First-principles data

Calculations on an In atom (bonded to 5 O at 2.09 to 2.17 Å) in low-density amorphous InGaZnO₄ (5.53 g/cm³) (sample 3, generated by quenching, no defect introduced) with r²SCAN with semicore states (remark: such values missed their lab check, which had only other elements; a learned potential made the glass) yield a quadrupole coupling C_Q of ¹¹⁵In of -177 MHz.